## ReP2O7 (No. 148)
r2SCANh results
calculated energy band gap: 3.17 eV

## BiIrS (No. 29)
DFT-HSE06 results
calculated lowest direct bandgap: 1.69 eV

## K2S2O7 (C2)
DFT-PBE results
formation enthalpy: -1.63 eV/atom
experiment: K2S2O7 (monoclinic, C2/c): formation enthalpy = -1984.5 kJ/mol (298 K)

## pyroxene-type BiGaO3
DFT-r2SCAN results
mean atomic volume: 13.9 Å³/atom